Computed values

Cd<sub>2</sub>STe [Pmn2<sub>1</sub>], neutral Cd monovacancy (next to 3 S and 1 Te), 32-atom supercell, elemental reference states
functional: HSE06
remark: doubtful: it includes the strain energy of another functional's geometry
formation energy E<sub>f</sub>: 4.09 eV

YO [R-3m], neutral Y vacancy (6-fold site), 28-atom cell, Y-rich
functional: PBEsol
formation energy E<sub>f</sub>: 5.39 eV

NiRhF<sub>6</sub> [P312], neutral interstitial F, 24-atom supercell, elemental reference states
functional: PBEsol
formation energy E<sub>f</sub>: 1.48 eV

HfTi<sub>4</sub>Te<sub>10</sub> [P-3m1], neutral Ti monovacancy (site 1 of 2), 45-atom supercell, elemental reference states
functional: MACE-MPA-0 (machine-learned potential)
remark: doubtful: it includes the strain energy of another functional's geometry
formation energy E<sub>f</sub>: 3.44 eV

La<sub>2</sub>ScPt<sub>4</sub>Ga<sub>3</sub> [P-4m2], neutral Pt monovacancy (site 2 of 3), 30-atom supercell, elemental reference states
functional: BEEF-vdW
remark: doubtful: it includes the strain energy of another functional's geometry
formation energy E<sub>f</sub>: 1.57 eV

Ga2SSe2 [I41md], neutral S vacancy, 30-atom cell, from the pure elements
functional: PBEsol
formation energy E<sub>f</sub>: 2.29 eV

Hf<sub>6</sub>NO [R-3], neutral Hf monovacancy, 32-atom supercell, elemental reference states
functional: r2SCAN
formation energy E<sub>f</sub>: 3.56 eV

NbWMo<sub>6</sub> [P4/mmm], neutral W monovacancy, 32-atom supercell, elemental reference states
functional: PET-OMAD-S (machine-learned potential)
formation energy E<sub>f</sub>: 3.34 eV

Pb2SeTe [Pmmn], neutral Pb interstitial, 32-atom cell, from the pure elements
functional: vdW-DF3-opt1
remark: doubtful: it includes the strain energy of another functional's geometry
formation energy E<sub>f</sub>: 1.68 eV

RbZn<sub>2</sub>BO<sub>3</sub>Br<sub>2</sub> [R32], neutral B monovacancy, 36-atom supercell, elemental reference states
functional: r2SCAN
formation energy E<sub>f</sub>: 11.12 eV

Si<sub>4</sub>C<sub>3</sub>Ge [Pm], neutral Si monovacancy (site 4 of 8), 32-atom supercell, elemental reference states
functional: PBEsol
formation energy E<sub>f</sub>: 0.96 eV

Mo<sub>2</sub>S<sub>2</sub>SeTe [P-6m2], neutral Se on the S site (site 2 of 2), 36-atom supercell, elemental reference states
functional: r2SCAN+D3(BJ)
formation energy E<sub>f</sub>: 0.36 eV